Q: What does DFT-HSE06 give for Cu2HgO4 in I41/amd?
A: The calculated E_gap is 2.11 eV.

Task: estimate the DFT-HSE06 result for ordered Mg0.75Hg0.25O in Cmmm.
Answer: calculated E_gap 2.14 eV

Task: estimate the DFT-HSE06 result for rubidium uranium niobium oxide (Rb4U3NbO12) in Im-3m.
Answer: calculated E_gap 3.64 eV

Q: What does DFT-HSE06 give for Rb2AuBr5 in I4mm?
A: The calculated E_gap is 1.50 eV.